Calculated properties

In2O3: In2O3 with 4 F added and 1 O removed, in charge state −1, structure ec2a48 was studied in our DFT code (PBEsol), where its energy change from the start equals 0.66 eV. aluminum alloyed with 0.3% manganese and having 200 nm grains with Σ5(310) boundaries was studied in VASP (PBEsol) with Borisov's relation, where its intragranular solute concentration equals 0.292 at%, its energy of the segregated relative to the unsegregated state equals -0.224 eV and its log10 lifetime (h) equals -2.03. Within r2SCAN+rVV10, In2CaTe4 in Cccm, orthorhombic is found to have a D_calc of 5.46 g/cc and an atomisation energy per atom of 3.32 eV per atom. Within hybrid DFT (HSE06), BeAl2S4 in Fd-3m is found to have a calculated direct gap E_g^dir of 3.20 eV.